Computed values

## ordered CrSeI₀.₅Br₀.₅ (P3m1), transition: either
HSE06 fit to orders results
mean-field ordering temperature by the fit to orders in HSE06: 618 K
Curie-Weiss temperature by the fit to orders in HSE06: 570 K
magnon bandwidth by the fit to orders in HSE06: 161 meV